Computed values

We ran GGA-PBEsol on the (10-10) surface of CaAs (P-62m) (4.5 Å film) and found that its IP is 2.80 eV.
When ordered Cs0.4Li0.6Br (010) (C2/m, #12) (4.3 Å film) is calculated with r²SCAN, the IP is 6.79 eV.